monoclinic InNbO₄ (P2/c), under biaxial strain of -2% in the (001) plane
functional: AM05
remark: doubtful
orientationally averaged effective hole mass (harmonic average): 1.954 m_0

Hf2ZrGeO8 (C2/m)
functional: r²SCAN
orientationally averaged effective hole mass (harmonic average): 2.030 m_0